Simulation summary

- spinel Co3Se4(1 0 0), slab: large: r2SCAN adsorption energy of F by r2SCAN -0.261 eV
- TiHf2N3(1 1 0) (I4/mmm, tetragonal), slab: large: r2SCAN adsorption energy of F by r2SCAN -2.739 eV